With DFT (r2SCAN), we obtain for Sr3C4Te [C2/m] a conduction-band density of states effective mass of 0.93 m₀, a hole density-of-states effective mass of 1.73 m₀, a smallest vertical gap to the next band up among states near the conduction band edge of 1.59 eV, a smallest principal value of the conduction-band effective mass tensor of 0.35 m₀, a heaviest principal electron mass of 0.65 m₀ and a splitting between the spin-up and spin-down conduction band minima of 0.00 eV.
With r2SCAN+rVV10, we obtain for Ge2 Se3 [R-3m] a bulk modulus of 40 GPa.
With r2SCAN+rVV10, we obtain for Ir2 Pd1 Ru1 Te8 [P2<sub>1</sub>/m] a modulus of elasticity in shear of 45 GPa and a Young's modulus E of 117 GPa.
With band alignment in G0W0 (on r2SCAN's bands), we obtain for the (001) surface of SnSiO2F4 [P-1] a quasiparticle ionisation energy (IE) from G_0W_0 of 12.49 eV and a one-shot GW electron affinity at the most stable facet of 5.49 eV.